Relaxed structures from a DFT study of the etch step *InCl + HCl(g) → *InCl-Cl + H (on 1 P), where Cl is shared with In (HCl splitting its H-Cl bond; once the site has reacted with 1 HCl) on bare InP(110)

They can include metastable forms and reference structures, such as a clean host or a free molecule. Learned potentials proposed many of the starting structures, and made any amorphous part.

A slab (Cl2H2In30P30), relaxed in r2SCAN+rVV10 with the first 24 atoms held:
64
Lattice="12.4857 0 0 0 11.7716 0 0 0 25" pbc="T T F"
P 2.082 1.655 6
P 6.243 1.657 6.001
P 10.404 1.655 6
P 2.081 7.543 6.002
P 6.243 7.545 6.001
P 10.405 7.543 6.002
In 0 0.414 6.651
In 4.163 0.413 6.651
In 8.323 0.413 6.651
In 0 6.3 6.651
In 4.162 6.301 6.651
In 8.323 6.301 6.651
In 2.083 2.927 8.23
In 6.243 2.928 8.231
In 10.403 2.927 8.23
In 2.08 8.813 8.234
In 6.243 8.815 8.232
In 10.406 8.813 8.234
P 0 4.403 8.308
P 4.162 4.407 8.311
P 8.323 4.407 8.311
P 0 10.293 8.313
P 4.161 10.292 8.313
P 8.325 10.292 8.313
In 8.34 0.003 10.388
P 2.078 1.5 10.372
P 6.241 1.474 10.361
P 10.412 1.5 10.392
In 4.164 5.913 10.384
In 8.327 5.896 10.399
In 12.482 5.889 10.385
P 2.073 7.395 10.391
P 6.249 7.407 10.403
P 10.41 7.394 10.387
In 0.005 11.766 10.413
In 4.142 11.768 10.406
In 6.231 2.975 12.419
P 12.484 4.389 12.447
P 8.336 10.25 12.449
In 2.083 2.906 12.518
P 4.152 4.414 12.455
P 8.341 4.387 12.479
In 10.455 8.807 12.546
P 0.016 10.335 12.515
P 4.141 10.311 12.484
In 10.425 2.896 12.558
In 2.071 8.809 12.556
In 6.207 8.815 12.578
In 8.543 0.299 14.135
In -0.001 6.272 14.114
In 4.16 6.304 14.127
In 8.325 6.312 14.112
In 3.894 0.149 14.432
In 0.064 0.338 14.353
P 6.225 1.328 14.428
P 10.447 1.684 14.839
P 2.063 1.803 14.777
P 2.07 7.51 14.775
P 6.246 7.532 14.796
P 10.412 7.53 14.771
H 6.33 2.212 15.53
Cl 3.673 10.473 16.436
Cl 0.451 10.488 16.478
H 1.853 10.487 16.451

A slab (Cl2H2In30P30), relaxed in r2SCAN+rVV10 with the first 24 atoms held:
64
Lattice="12.4857 0 0 0 11.7716 0 0 0 25" pbc="T T F"
P 2.082 1.655 6
P 6.243 1.657 6.001
P 10.404 1.655 6
P 2.081 7.543 6.002
P 6.243 7.545 6.001
P 10.405 7.543 6.002
In 0 0.414 6.651
In 4.163 0.413 6.651
In 8.323 0.413 6.651
In 0 6.3 6.651
In 4.162 6.301 6.651
In 8.323 6.301 6.651
In 2.083 2.927 8.23
In 6.243 2.928 8.231
In 10.403 2.927 8.23
In 2.08 8.813 8.234
In 6.243 8.815 8.232
In 10.406 8.813 8.234
P 0 4.403 8.308
P 4.162 4.407 8.311
P 8.323 4.407 8.311
P 0 10.293 8.313
P 4.161 10.292 8.313
P 8.325 10.292 8.313
In 0.004 0.001 10.402
In 8.333 0.007 10.386
P 2.079 1.503 10.383
P 6.237 1.48 10.36
P 10.408 1.501 10.39
In 0.007 5.881 10.391
In 4.156 5.913 10.387
In 8.324 5.91 10.387
P 2.07 7.4 10.391
P 6.242 7.409 10.406
P 10.418 7.389 10.385
In 4.142 11.765 10.412
In 6.223 2.992 12.412
P 8.325 10.25 12.441
In 10.417 2.932 12.532
P 0.021 4.384 12.462
P 4.139 4.423 12.461
P 8.334 4.404 12.463
In 10.432 8.801 12.54
P 0.009 10.312 12.5
P 4.145 10.321 12.491
In 2.104 2.881 12.554
In 2.093 8.808 12.559
In 6.194 8.813 12.591
In 8.514 0.316 14.109
In 0.009 6.283 14.116
In 8.317 6.311 14.113
In 0.032 0.432 14.176
In 4.14 6.265 14.196
P 6.222 1.363 14.405
In 3.946 0.054 14.541
P 2.072 1.714 14.817
P 10.433 1.696 14.81
P 2.06 7.544 14.784
P 6.242 7.521 14.799
P 10.409 7.526 14.764
H 6.365 2.232 15.513
Cl 4.216 10.454 16.47
Cl 4.249 4.525 16.583
H 4.927 5.471 17.133

A slab (Cl2H2In30P30), relaxed in r2SCAN+rVV10 with the first 24 atoms held:
64
Lattice="12.4857 0 0 0 11.7716 0 0 0 25" pbc="T T F"
P 2.082 1.655 6
P 6.243 1.657 6.001
P 10.404 1.655 6
P 2.081 7.543 6.002
P 6.243 7.545 6.001
P 10.405 7.543 6.002
In 0 0.414 6.651
In 4.163 0.413 6.651
In 8.323 0.413 6.651
In 0 6.3 6.651
In 4.162 6.301 6.651
In 8.323 6.301 6.651
In 2.083 2.927 8.23
In 6.243 2.928 8.231
In 10.403 2.927 8.23
In 2.08 8.813 8.234
In 6.243 8.815 8.232
In 10.406 8.813 8.234
P 0 4.403 8.308
P 4.162 4.407 8.311
P 8.323 4.407 8.311
P 0 10.293 8.313
P 4.161 10.292 8.313
P 8.325 10.292 8.313
In 0.006 0.001 10.402
In 8.333 0.008 10.386
P 2.08 1.506 10.384
P 6.237 1.482 10.359
P 10.409 1.502 10.391
In 0.005 5.882 10.39
In 4.155 5.906 10.392
In 8.324 5.908 10.388
P 2.072 7.396 10.391
P 6.24 7.405 10.402
P 10.416 7.387 10.381
In 4.142 11.767 10.412
In 6.229 2.995 12.412
P 8.328 10.249 12.44
In 10.415 2.931 12.537
P 0.017 4.388 12.462
P 4.14 4.424 12.482
P 8.336 4.411 12.467
In 10.43 8.792 12.539
P 0.007 10.303 12.495
P 4.146 10.319 12.492
In 2.095 2.883 12.56
In 2.092 8.808 12.556
In 6.199 8.811 12.582
In 8.516 0.313 14.112
In 0.009 6.282 14.122
In 8.321 6.314 14.125
In 0.03 0.426 14.167
In 4.155 6.317 14.165
P 6.229 1.369 14.399
In 3.948 0.094 14.509
P 2.056 1.717 14.818
P 10.435 1.691 14.809
P 2.065 7.545 14.792
P 6.25 7.54 14.807
P 10.414 7.532 14.769
H 6.351 2.227 15.517
Cl 4.208 10.508 16.489
H 4.464 0.623 17.551
Cl 4.612 1.867 17.932

A slab (Cl2H2In30P30), relaxed in r2SCAN+rVV10 with the first 24 atoms held:
64
Lattice="12.4857 0 0 0 11.7716 0 0 0 25" pbc="T T F"
P 2.082 1.655 6
P 6.243 1.657 6.001
P 10.404 1.655 6
P 2.081 7.543 6.002
P 6.243 7.545 6.001
P 10.405 7.543 6.002
In 0 0.414 6.651
In 4.163 0.413 6.651
In 8.323 0.413 6.651
In 0 6.3 6.651
In 4.162 6.301 6.651
In 8.323 6.301 6.651
In 2.083 2.927 8.23
In 6.243 2.928 8.231
In 10.403 2.927 8.23
In 2.08 8.813 8.234
In 6.243 8.815 8.232
In 10.406 8.813 8.234
P 0 4.403 8.308
P 4.162 4.407 8.311
P 8.323 4.407 8.311
P 0 10.293 8.313
P 4.161 10.292 8.313
P 8.325 10.292 8.313
P 2.108 1.441 10.335
P 6.216 1.441 10.335
P 10.404 1.485 10.394
In 0.018 5.917 10.38
In 8.304 5.921 10.383
In 4.162 5.957 10.357
P 2.082 7.441 10.422
P 6.24 7.443 10.422
P 10.405 7.38 10.363
In 0.005 11.766 10.394
In 8.319 11.766 10.394
In 4.162 11.634 10.522
In 2.097 3.009 12.315
In 6.227 3.009 12.315
P 4.162 4.451 12.405
P 0.051 10.194 12.43
P 8.272 10.194 12.43
In 10.405 2.946 12.501
P 8.333 4.427 12.465
P 12.477 4.427 12.464
In 10.405 8.768 12.515
In 2.286 8.837 12.633
In 6.037 8.837 12.634
P 4.161 10.54 12.792
In 8.514 0.225 14.09
In 12.295 0.225 14.091
In 0.038 6.337 14.136
In 8.285 6.336 14.136
In 4.161 6.046 14.391
P 1.909 1.624 14.497
P 6.415 1.624 14.497
P 10.404 1.668 14.799
P 2.124 7.492 14.817
P 6.199 7.492 14.817
P 10.404 7.538 14.753
H 1.351 2.635 15.321
H 6.972 2.634 15.322
In 4.162 1.532 15.63
Cl 4.162 4.06 16.171
Cl 4.163 0.464 17.705
